First-principles data

DFT (r2SCAN) predicts that hexagonal Zr5Mo2Ge2C6 (P6_3/mmc, hexagonal) has a volume per atom of 13.7 Å^3/atom.